First-principles data

Compound & Symmetry & Method & Calculated smallest valence-to-conduction band separation at the same k-point [eV] \\
\hline
MnFeO$_3$(OH) & P2$_1$ & r2SCAN+U & 1.32 \\